We ran r2SCAN+rVV10 shifted to the HSE06 gap on Br6Cs3Sb in P42/m, No. 84 and found that its refractive index in the long-wavelength limit is 1.97, its electronic part of the relative permittivity (εel) is 3.90, its refractive index at a wavelength of 589 nm is 2.07, its Δn (long-wavelength limit) is 0.009, its birefringence Δn at 589 nm is 0.005 and its Abbe no. is 13. We ran r2SCAN+rVV10 shifted to the HSE06 gap on C5H7N3S in P21/c and found that its refractive index in the long-wavelength limit is 1.79, its electronic part of the relative permittivity (εel) is 3.19, its refractive index at a wavelength of 589 nm is 1.83, its Δn (long-wavelength limit) is 0.370, its birefringence Δn at 589 nm is 0.410 and its Abbe no. is 28.